formula & symmetry & case & theory & remark & result \\
\hline
MoSeTe & P-6m2 & - & vdW-DF & doubtful: the gap is so narrow that the bands may be inverted & hole effective mass (harmonic mean over directions) 1.193 m_e \\
hexagonal Mn$_{3}$Ga & P6$_{3}$/mmc & - & PET-OMat-S (machine-learned potential) & not the ground state & volume per atom 12 Å^3/atom \\
orthorhombic tridymite (SiO$_{2}$) & C222$_{1}$ & +1.6% [100] uniaxial strain, lateral dimensions fixed & DFT (r2SCAN) & - & minimum optical phonon frequency ω$_{min}$ at the Γ point (imaginary modes negative) 45.52 cm⁻¹ \\
orthorhombic VIrSi$_{2}$ & Pmc2$_{1}$ & under biaxial strain of -2% in the (001) plane & DFT (r2SCAN) & - & maximum distance from Si to its first-shell neighbors 2.654 Å; out-of-plane strain normal to (001) 2.648 % \\
Hg2SeTe & R3m & - & PET-OMat-S+D3(BJ) (machine-learned potential) & - & volume per atom 32 Å^3/atom \\
orthorhombic Ca$_{2}$Cu & Pnma & uniaxial strain ε = +1.2% along [100] & PET-OMat-S (machine-learned potential) & - & E$_{strained}$ − E$_{unstrained}$ 0.366 meV atom⁻¹; tension-positive uniaxial stress 0.328 GPa \\
rhombohedral Ga$_{3}$PO$_{7}$ & R3m & - & DFT-PBE & doubtful & hole effective mass (harmonic mean over directions) 3.485 m_e \\
GeSi4C5 & P3m1 & on the lattice of SnSi4C5 & PET-MAD-S 1.6 (machine-learned potential) & - & VRH shear modulus G 158.5 GPa; Young's modulus (Voigt–Reuss–Hill average) 356.3 GPa; second-order elastic constant C$_{11}$ 392.1 GPa; second-order elastic constant C$_{12}$ 62.44 GPa; second-order elastic constant C$_{13}$ 22.84 GPa; second-order elastic constant C$_{33}$ 419.9 GPa \\
tetragonal MoCoNiCu & I$\bar{4}$m2 & sheared by +2.25% between the [110] and [001] axes & PET-MAD-S 1.6 (machine-learned potential) & - & E$_{strained}$ − E$_{unstrained}$ 2.098 meV atom⁻¹; shear stress τ 2.582 GPa \\
orthorhombic ordered Ta$_{1.5}$Nb$_{0.5}$O$_{5}$ & Pmm2 & under biaxial strain of +1.5% in the (001) plane & DFT-PBE & - & average electron effective mass 0.59 m_e \\
Cs3RbPt2Cl12 & P-4m2 & - & DFT (r2SCAN) & doubtful & hole effective mass (harmonic mean over directions) 3.367 m_e \\
tetragonal Al$_{2}$ScInN$_{4}$ & I$\bar{4}$m2 & - & DFT-PBE & - & computed band gap E$_{g}$ 1.8 eV \\
hexagonal Ta$_{3}$SnS$_{6}$ & P6$_{3}$/mcm & - & MACE-MPA-0 (machine-learned potential) & - & volume per atom 22 Å^3/atom \\
monoclinic TiNbN$_{2}$ & C2/m & - & DFT-PBEsol & - & length of lattice vector a 13.23 Å; cell length b 3.024 Å; c lattice constant 6.104 Å; D$_{calc}$ 7.069 g/cc; nearest-neighbor distance averaged over all atoms 2.110 Å; conventional unit cell angle β 103.1 degrees \\
trigonal AlNO$_{4}$ & P3$_{1}$21 & sheared by +4.5% between the [0001] and [1$\bar{1}$00] axes & revPBE & - & computed lowest direct bandgap 5.755 eV \\
Hf2NbTiO8 & Pmm2 & - & DFT (LDA) & - & D$_{calc}$ 8.537 g/cc; nearest-neighbor distance averaged over all atoms 2.001 Å; length of lattice vector a 3.484 Å; cell length b 6.966 Å; c lattice constant 5.016 Å; average distance from the Nb site to its 8 nearest neighbors 2.129 Å \\